Within r2SCAN, an In atom (bonded to 5 O; 3.89 Å from the defect) at an O vacancy (charge 0; the missing O was bonded to 2 In and 1 Ga; nearest metals In at 1.7 Å, Ga at 1.7 Å, In at 1.8 Å, Zn at 3.4 Å and In at 3.8 Å) in amorphous InGaZnO4 of low density (4.75 g/cm³) (remark: such values missed their lab check, which had only other elements; a learned potential made the glass) is found to have a ¹¹⁵In quadrupolar coupling constant C_Q of -140 MHz and an EFG asymmetry parameter η of 0.88.